First-principles data

At the DFT-r2SCAN level, defect complex of an oxygen vacancy and an added nitrogen atom near the a-SiO2/a-InGaZnO4 heterointerface (model 2) (1.8 Å into the amorphous SiO2 from interface 2) (remark: one site in one model; the same calculation in HSE06 missed its lab check) shows a trap energy ET − EV for the +2/+1 transition, with respect to the a-InGaZnO4 valence band of 0.29 eV, a trap energy ET − EV for the +1/0 transition, with respect to the a-InGaZnO4 valence band of 0.61 eV and a trap energy ET − EV for the 0/-1 transition, with respect to the a-InGaZnO4 valence band of 1.36 eV.
At the HISS level, H_i point defect near the interface of a-Al2O3 on a-InGaZnO4 (0.4 Å into the amorphous InGaZnO4 from interface 2, bonded to 1 O at charge +1, bonded to 1 In at charge -1) (remark: one site in one model; one charge is only metastable; the glass itself may hold the carrier; its depth differs with its charge; the same calculation in HSE06 missed its lab check) shows a trap energy ET − EV for the +1/-1 transition, with respect to the a-InGaZnO4 valence band of 4.13 eV.
At the HISS level, V_O defect in the interface region of a-HfO2 on a-InGaZnO4 (6.4 Å into the amorphous InGaZnO4 from interface 1, at a site bonded to 1 Ga + 2 In + 1 Zn) (remark: one site in one model; a metastable level in HSE06; the glass itself may hold the carrier; the same calculation in HSE06 missed its lab check) shows a trap energy ET − EV for the +1/0 transition, with respect to the a-InGaZnO4 valence band of 2.58 eV.